According to PBE, ZnMn2Se4 (Fd-3m) (-1.2% biaxial strain in the (001) plane) has a volume per atom of 21.7 Å³ per atom.
At the PBEsol level, CoNiSi$_{4}$ (P4/mmm, no. 123) ((001) plane strained biaxially by +2%) shows a volume per atom of 12.9 Å³ per atom.
According to PBE, D022 TiAl$_{3}$ has a volume per atom of 15.9 Å³ per atom.
At the PBEsol level, Sc$_{2}$TlPAs$_{2}$ (P$\bar{6}$m2, no. 187) shows a volume per atom of 26.7 Å³ per atom.
At the r²SCAN level, Ta$_{2}$Nb$_{3}$C$_{5}$ (Immm, no. 71) (-1.5% uniaxial deformation along [100]) shows a volume per atom of 11.1 Å³ per atom.
At the PBE level, TaNbRu2 (P4/mmm) shows a volume per atom of 16.1 Å³ per atom.
According to PBEsol, Sc$_{5}$GaN$_{6}$ (P4/mmm, no. 123) has a volume per atom of 11.0 Å³ per atom.
According to PBE, Sn2Ge3Si3 (Pm) has a volume per atom of 25.3 Å³ per atom.